DFT results

1. orthorhombic MgTiCuGa intermetallic (Pmmm): rMS-RPBEl N(E) within ~0.2 eV of EF 0.553 states/eV per atom, mean magnitude of the group velocity on the Fermi surface 3.997 10⁵ m/s
2. cubic CrCu3 intermetallic (Pm-3m): r²SCAN (remark: not the ground state) N(E) within ~0.2 eV of EF 0.396 states/eV per atom, mean magnitude of the group velocity on the Fermi surface 5.762 10⁵ m/s, near-EF spin polarization -18.39 %, largest local spin magnetic moment μ_spin 3.742 Bohr magnetons